DFT results

## cubic Ba$_{2}$UMnO$_{6}$ (barium uranium manganese oxide) (No. 225)
HSE results
remark: doubtful: it includes the strain energy of another functional's geometry
formation enthalpy: -3.0 eV per atom

## tetragonal V-Cu compound VCu$_{8}$ (No. 139)
r²SCAN results
formation enthalpy: 0.1 eV per atom

## trigonal Ti$_{3}$ZrSe$_{6}$Te$_{2}$ (No. 156)
MACE-MPA-0 (machine-learned potential) results
remark: doubtful: it includes the strain energy of another functional's geometry
formation enthalpy: -1.1 eV per atom

## monoclinic PtMnSeS$_{3}$ (No. 8)
rev-vdW-DF2 results
formation enthalpy: -0.5 eV per atom

## triclinic C$_{28}$H$_{18}$P$_{6}$ (No. 2)
rVV10 results
remark: doubtful: it relaxed to a cell whose proportions differ from the given one's by over 8%
formation enthalpy: 0.1 eV per atom

## Rh3CuZn4 (Cmcm)
LDA results
remark: doubtful: it includes the strain energy of another functional's geometry
formation enthalpy: -0.4 eV per atom

## triclinic Ge$_{3}$H$_{10}$Cl$_{2}$N$_{2}$O$_{4}$ (No. 2)
r2SCAN+D3(BJ) results
remark: doubtful: it includes the strain energy of another functional's geometry
formation enthalpy: -0.1 eV per atom

## tetragonal La$_{2}$MnO$_{4}$ (lanthanum manganese oxide) (No. 139)
GGA-PBEsol results
formation enthalpy: -2.9 eV per atom

## tetragonal Sc$_{5}$Ag$_{4}$Si (scandium silver silicide) (No. 123)
r²SCAN results
formation enthalpy: -0.3 eV per atom

## tetragonal Hf-Pt compound Hf$_{3}$Pt$_{4}$ (No. 139)
GGA-PBEsol results
formation enthalpy: -1.0 eV per atom

## orthorhombic Ge$_{2}$C$_{3}$ (No. 74)
r2SCAN+D3(BJ) results
formation enthalpy: 0.6 eV per atom

## tetragonal MgAg$_{2}$SnSe$_{4}$ (magnesium silver tin selenide) (No. 121)
SCAN results
remark: doubtful: it includes the strain energy of another functional's geometry
formation enthalpy: -0.5 eV per atom

## Pd2Al (I4/mcm)
GGA-PBEsol results
formation enthalpy: -0.7 eV per atom

## RaIrPdSe6 (P-6m2)
r²SCAN results
remark: doubtful: the cell's symmetry or starting geometry may have kept it from a lower structure
formation enthalpy: -0.5 eV per atom

## trigonal LiCrS$_{2}$ (lithium chromium sulfide) (No. 164)
WC results
remark: not the ground state
formation enthalpy: -1.0 eV per atom

## rhombohedral Fe$_{3}$NiSi$_{4}$ (iron nickel silicide) (No. 146)
vdW-DF2 results
remark: doubtful: it includes the strain energy of another functional's geometry
formation enthalpy: 0.0 eV per atom